Computed values

Nb4GaSnC2 [P-6m2]; PBEsol with spin–orbit coupling; phonon energy below which half of the resistivity at 77 K lies 18 meV
Mg2Rh4GaSn [P4/mmm]; PBEsol with spin–orbit coupling; phonon energy below which half of the resistivity at 77 K lies 16 meV
N4 Ti3 Zr1 [Pm-3m, #221]; r2SCAN; phonon energy below which half of the resistivity at 77 K lies 19 meV
Ag8 Ca1 Zn4 [I4/mmm, #139]; r2SCAN; phonon energy below which half of the resistivity at 77 K lies 9.8 meV
Co2PdTe4 [Fd-3m]; r2SCAN; phonon energy below which half of the resistivity at 77 K lies 11 meV
Bi3 Sr4 [I-43d, #220]; r2SCAN; phonon energy below which half of the resistivity at 77 K lies 6.4 meV
As2 La1 Pt2 Sr1 [P-3m1, #164]; PBEsol with spin–orbit coupling; phonon energy below which half of the resistivity at 77 K lies 8.4 meV
CaF2-type platinum dialuminide; r2SCAN; phonon energy below which half of the resistivity at 77 K lies 10 meV